Crystal; Symmetry; Case; Functional; Result
Rb₃LaCl₆ (rubidium lanthanum chloride); C2/m, monoclinic; (0 1 0) surface plane, 8.0 Å film; AM05; ionization energy 6.27 eV
strontium lutetium oxide; Cmcm, orthorhombic; neutral Kr at an interstitial site (Krᵢ), 28-atom cell; PBEsol+D3(BJ); "calculated widest gap near the Fermi level 2.140 eV; calculated gap between filled and empty levels 2.140 eV"
intermetallic WAl₄; P1, triclinic; Fe substituting for Al (Fe_Al) (site 5 of 7), 1 in 24; HISS; "density of states within about 0.4 eV of the Fermi level 0.209 states/eV per atom; spin polarisation near the Fermi level 9.49 %; net spin moment of the cell 3.335 μB; largest spin moment on one atom 3.352 μB"
Pb₂UTeO₈ (0 0 1); P2₁/c, monoclinic; 4.0 Å film; r2SCAN+rVV10; ionization energy 6.25 eV
intermetallic Ti₂Ta₅Nb; I4/mmm, tetragonal; -; r²SCAN; "lattice constant a 6.591 Å; lattice constant c 6.538 Å"
MgVI₄ (magnesium vanadium iodide); P2/m, monoclinic; -; HSE06+D3; mean spacing of the layers 6.986 Å
SiN₂ (1 1 0); Pa3̄, cubic; 6.3 Å film; HSE; "mean distance to the nearest neighbour 1.579 Å; distance between the film's outermost nuclei 6.215 Å; shortest distance between two atoms 1.438 Å"
CaCuO2; Cmcm; neutral Cu vacancy, 32-atom cell; N12; density of states within about 0.4 eV of the Fermi level 0.147 states/eV per atom